Computed values

Crystal  Space group  Case  Method  Remark  Result
substitutional W at the Co site 3.0 Å below the Co/Si-terminated CoSi(100) surface  -  -  RPBE on rescaled rev-vdW-DF2 geometries  the same calculation in rev-vdW-DF2 missed its lab check on pure metals  segregation energy (from the like site 4.3 Å deep, negative if this site is favored) -0.23 eV
cubic Ge  No. 227  Cr in an interstitial site at the intrinsic (111) stacking fault, charge +1  PBEsol on rescaled r2SCAN geometries (VASP)  not checked against measurements  segregation energy (on the lowest site in the fault, negative if bound) -0.018 eV
cubic Cu  No. 225  copper vacancy at a coherent twin boundary with (111) as the twin plane  DFT-r2SCAN  not checked against measurements  segregation energy (on the site nearest the fault plane, negative if bound) 0.003 eV